First-principles data

crystal	symmetry	functional	remark	result	experiment
CHfNZr	P3m1, no. 156	DFT-PBEsol	-	mean ρ_0 × λ over crystal directions 13.94 10⁻¹⁶ Ω m²; basal-plane ρλ 21.78 10⁻¹⁶ Ω m²; ρ × λ parallel to the c axis 8.104 10⁻¹⁶ Ω m²; Poisson's ratio (Voigt–Reuss–Hill average) 0.242; aggregate compressional wave velocity V_P 6.702 km/s; aggregate shear-wave velocity V_S 3.911 km/s	-
CNTiV	P3m1, no. 156	DFT (r2SCAN)	-	mean ρ_0 × λ over crystal directions 21.12 10⁻¹⁶ Ω m²; basal-plane ρλ 28.58 10⁻¹⁶ Ω m²; ρ × λ parallel to the c axis 13.87 10⁻¹⁶ Ω m²; Poisson's ratio (Voigt–Reuss–Hill average) 0.282; aggregate compressional wave velocity V_P 9.411 km/s; aggregate shear-wave velocity V_S 5.184 km/s	-
breithauptite (nickel antimonide)	-	DFT-PBEsol	-	mean ρ_0 × λ over crystal directions 9.738 10⁻¹⁶ Ω m²; basal-plane ρλ 9.501 10⁻¹⁶ Ω m²; ρ × λ parallel to the c axis 10.25 10⁻¹⁶ Ω m²; Poisson's ratio (Voigt–Reuss–Hill average) 0.310; aggregate compressional wave velocity V_P 4.791 km/s; aggregate shear-wave velocity V_S 2.513 km/s	-
HfTaC2	P4/mmm	DFT-PBEsol	-	mean ρ_0 × λ over crystal directions 9.646 10⁻¹⁶ Ω m²; basal-plane ρλ 10.11 10⁻¹⁶ Ω m²; ρ × λ parallel to the c axis 8.832 10⁻¹⁶ Ω m²; Poisson's ratio (Voigt–Reuss–Hill average) 0.200; aggregate compressional wave velocity V_P 6.551 km/s; aggregate shear-wave velocity V_S 4.011 km/s	-
hcp Cd	P63/mmc	DFT-PBEsol	doubtful: the k-mesh, or the interpolation on it, may be too coarse	mean ρ_0 × λ over crystal directions 10.63 10⁻¹⁶ Ω m²; basal-plane ρλ 11.55 10⁻¹⁶ Ω m²; ρ × λ parallel to the c axis 9.165 10⁻¹⁶ Ω m²; Poisson's ratio (Voigt–Reuss–Hill average) 0.420; aggregate compressional wave velocity V_P 2.836 km/s; aggregate shear-wave velocity V_S 1.052 km/s	Poisson's ratio = 0.29 (hexagonal, polycrystal, derived from measured elastic moduli), longitudinal speed of sound = 2.8 km/s, transverse speed of sound = 1.5 km/s (293 K, isotropic solid)
AlBaSi	P-6m2, no. 187	DFT (r2SCAN)	-	mean ρ_0 × λ over crystal directions 22.68 10⁻¹⁶ Ω m²; basal-plane ρλ 18.09 10⁻¹⁶ Ω m²; ρ × λ parallel to the c axis 46.09 10⁻¹⁶ Ω m²; Poisson's ratio (Voigt–Reuss–Hill average) 0.189; aggregate compressional wave velocity V_P 5.250 km/s; aggregate shear-wave velocity V_S 3.251 km/s	-
L10 PtZn	-	DFT (r2SCAN)	-	mean ρ_0 × λ over crystal directions 10.64 10⁻¹⁶ Ω m²; basal-plane ρλ 12.82 10⁻¹⁶ Ω m²; ρ × λ parallel to the c axis 7.945 10⁻¹⁶ Ω m²; Poisson's ratio (Voigt–Reuss–Hill average) 0.338; aggregate compressional wave velocity V_P 4.382 km/s; aggregate shear-wave velocity V_S 2.170 km/s	-
Cu2RhAg	P3m1	DFT (r2SCAN)	-	mean ρ_0 × λ over crystal directions 7.949 10⁻¹⁶ Ω m²; basal-plane ρλ 6.552 10⁻¹⁶ Ω m²; ρ × λ parallel to the c axis 13.85 10⁻¹⁶ Ω m²; Poisson's ratio (Voigt–Reuss–Hill average) 0.351; aggregate compressional wave velocity V_P 4.806 km/s; aggregate shear-wave velocity V_S 2.305 km/s	-
Cu2PtRh	I4/mmm, no. 139	DFT-PBEsol	-	mean ρ_0 × λ over crystal directions 5.777 10⁻¹⁶ Ω m²; basal-plane ρλ 5.332 10⁻¹⁶ Ω m²; ρ × λ parallel to the c axis 6.934 10⁻¹⁶ Ω m²; Poisson's ratio (Voigt–Reuss–Hill average) 0.366; aggregate compressional wave velocity V_P 4.773 km/s; aggregate shear-wave velocity V_S 2.193 km/s	-
Si2TaZr	R-3m, no. 166	DFT (r2SCAN)	-	mean ρ_0 × λ over crystal directions 13.49 10⁻¹⁶ Ω m²; basal-plane ρλ 13.50 10⁻¹⁶ Ω m²; ρ × λ parallel to the c axis 13.46 10⁻¹⁶ Ω m²; Poisson's ratio (Voigt–Reuss–Hill average) 0.301; aggregate compressional wave velocity V_P 5.466 km/s; aggregate shear-wave velocity V_S 2.915 km/s	-
NaCu2	P6/mmm	DFT (r2SCAN)	-	mean ρ_0 × λ over crystal directions 12.24 10⁻¹⁶ Ω m²; basal-plane ρλ 9.854 10⁻¹⁶ Ω m²; ρ × λ parallel to the c axis 23.77 10⁻¹⁶ Ω m²; Poisson's ratio (Voigt–Reuss–Hill average) 0.298; aggregate compressional wave velocity V_P 3.464 km/s; aggregate shear-wave velocity V_S 1.859 km/s	-
WAlN2	P3m1	DFT-PBEsol	-	mean ρ_0 × λ over crystal directions 11.81 10⁻¹⁶ Ω m²; basal-plane ρλ 16.16 10⁻¹⁶ Ω m²; ρ × λ parallel to the c axis 7.677 10⁻¹⁶ Ω m²; Poisson's ratio (Voigt–Reuss–Hill average) 0.321; aggregate compressional wave velocity V_P 6.588 km/s; aggregate shear-wave velocity V_S 3.385 km/s	-
CuPdSn2	P-3m1, no. 164	DFT-PBEsol	-	mean ρ_0 × λ over crystal directions 10.26 10⁻¹⁶ Ω m²; basal-plane ρλ 9.372 10⁻¹⁶ Ω m²; ρ × λ parallel to the c axis 12.64 10⁻¹⁶ Ω m²; Poisson's ratio (Voigt–Reuss–Hill average) 0.352; aggregate compressional wave velocity V_P 4.142 km/s; aggregate shear-wave velocity V_S 1.981 km/s	-
CMo2Si	P-6m2, no. 187	DFT (r2SCAN)	-	mean ρ_0 × λ over crystal directions 15.16 10⁻¹⁶ Ω m²; basal-plane ρλ 19.36 10⁻¹⁶ Ω m²; ρ × λ parallel to the c axis 10.58 10⁻¹⁶ Ω m²; Poisson's ratio (Voigt–Reuss–Hill average) 0.259; aggregate compressional wave velocity V_P 7.846 km/s; aggregate shear-wave velocity V_S 4.474 km/s	-
IrCu	P4/mmm	DFT-PBEsol	-	mean ρ_0 × λ over crystal directions 4.395 10⁻¹⁶ Ω m²; basal-plane ρλ 4.053 10⁻¹⁶ Ω m²; ρ × λ parallel to the c axis 5.289 10⁻¹⁶ Ω m²; Poisson's ratio (Voigt–Reuss–Hill average) 0.354; aggregate compressional wave velocity V_P 4.765 km/s; aggregate shear-wave velocity V_S 2.265 km/s	-
TiRuAgGa	I-4m2	DFT-PBEsol	-	mean ρ_0 × λ over crystal directions 11.22 10⁻¹⁶ Ω m²; basal-plane ρλ 9.678 10⁻¹⁶ Ω m²; ρ × λ parallel to the c axis 16.45 10⁻¹⁶ Ω m²; Poisson's ratio (Voigt–Reuss–Hill average) 0.409	-
HfTiC2	P4/mmm	DFT-PBEsol	-	mean ρ_0 × λ over crystal directions 25.30 10⁻¹⁶ Ω m²; basal-plane ρλ 25.73 10⁻¹⁶ Ω m²; ρ × λ parallel to the c axis 24.48 10⁻¹⁶ Ω m²; Poisson's ratio (Voigt–Reuss–Hill average) 0.204; aggregate compressional wave velocity V_P 7.317 km/s; aggregate shear-wave velocity V_S 4.464 km/s	-
Al2Mo	P6/mmm, no. 191	DFT-PBEsol	-	mean ρ_0 × λ over crystal directions 10.09 10⁻¹⁶ Ω m²; basal-plane ρλ 10.57 10⁻¹⁶ Ω m²; ρ × λ parallel to the c axis 9.249 10⁻¹⁶ Ω m²; Poisson's ratio (Voigt–Reuss–Hill average) 0.305; aggregate compressional wave velocity V_P 6.826 km/s; aggregate shear-wave velocity V_S 3.614 km/s	-
AuGaLa	P63/mmc, no. 194	DFT-PBEsol	-	mean ρ_0 × λ over crystal directions 13.50 10⁻¹⁶ Ω m²; basal-plane ρλ 21.37 10⁻¹⁶ Ω m²; ρ × λ parallel to the c axis 7.776 10⁻¹⁶ Ω m²; Poisson's ratio (Voigt–Reuss–Hill average) 0.299; aggregate compressional wave velocity V_P 3.626 km/s; aggregate shear-wave velocity V_S 1.942 km/s	-
hcp lutetium	-	DFT (r2SCAN)	-	mean ρ_0 × λ over crystal directions 10.14 10⁻¹⁶ Ω m²; basal-plane ρλ 15.46 10⁻¹⁶ Ω m²; ρ × λ parallel to the c axis 6.011 10⁻¹⁶ Ω m²; Poisson's ratio (Voigt–Reuss–Hill average) 0.233; aggregate compressional wave velocity V_P 2.951 km/s; aggregate shear-wave velocity V_S 1.741 km/s	Poisson's ratio = 0.265, longitudinal speed of sound = 2.765 km/s (293 K), transverse speed of sound = 1.574 km/s (293 K)
TaNb	P4/nmm	DFT-PBEsol	-	mean ρ_0 × λ over crystal directions 4.449 10⁻¹⁶ Ω m²; basal-plane ρλ 4.559 10⁻¹⁶ Ω m²; ρ × λ parallel to the c axis 4.244 10⁻¹⁶ Ω m²; Poisson's ratio (Voigt–Reuss–Hill average) 0.378; aggregate compressional wave velocity V_P 4.526 km/s; aggregate shear-wave velocity V_S 2.004 km/s	-
CuRuW2	I4/mmm, no. 139	DFT-PBEsol	-	mean ρ_0 × λ over crystal directions 9.546 10⁻¹⁶ Ω m²; basal-plane ρλ 8.390 10⁻¹⁶ Ω m²; ρ × λ parallel to the c axis 13.18 10⁻¹⁶ Ω m²; Poisson's ratio (Voigt–Reuss–Hill average) 0.346	-
Hf2CO	R-3m	DFT-PBEsol	-	mean ρ_0 × λ over crystal directions 12.21 10⁻¹⁶ Ω m²; basal-plane ρλ 9.482 10⁻¹⁶ Ω m²; ρ × λ parallel to the c axis 28.70 10⁻¹⁶ Ω m²; Poisson's ratio (Voigt–Reuss–Hill average) 0.269; aggregate compressional wave velocity V_P 5.398 km/s; aggregate shear-wave velocity V_S 3.032 km/s	-
Ag2AuCd	P-3m1, no. 164	DFT-PBEsol	-	mean ρ_0 × λ over crystal directions 10.34 10⁻¹⁶ Ω m²; basal-plane ρλ 10.25 10⁻¹⁶ Ω m²; ρ × λ parallel to the c axis 10.52 10⁻¹⁶ Ω m²; Poisson's ratio (Voigt–Reuss–Hill average) 0.387; aggregate compressional wave velocity V_P 3.535 km/s; aggregate shear-wave velocity V_S 1.517 km/s	-